Simulation summary

compound & space group & case & functional & result \\
\hline
N2S3Cl2 & No. 4 & - & r2SCAN+D4 & formation energy per atom 0.18 eV atom⁻¹ \\
potassium nickel sulfide (KNi2S3) & No. 166 & compare: mixture & LDA & V_LDA 18.86 Å^3/atom; energy of formation ΔEf (DFT-LDA) -0.700 eV atom⁻¹ \\
ytterbium hafnium tantalum germanide (YbHf2Ta3Ge3) & No. 129 & - & r2SCAN & ρ_calc 12.46 g/cc; formation energy ΔEcp relative to the most competing phases 31 meV per atom; cohesive energy Ec 6.17 eV atom⁻¹; D(EF) 0.40 per eV per atom \\
LiMo2S4F & No. 164 & - & r2SCAN+rVV10 & magnetic moment 0.00 μ_B/atom \\
cesium barium protactinium oxide (Cs2BaPa2O7) & No. 139 & - & HSE06 & calculated minimum direct band gap 4.89 eV \\
CeUO4 & R-3m & - & r2SCAN+U & ρ_calc 8.90 g/cc; formation energy ΔEcp relative to the most competing phases -9 meV per atom \\
LiLuGeO4 & No. 82 & - & r2SCAN & formation energy per atom -2.57 eV atom⁻¹ \\
rubidium iron fluoride (RbFe2F7) & No. 127 & - & r2SCAN+U & magnetic moment 0.00 μ_B/atom \\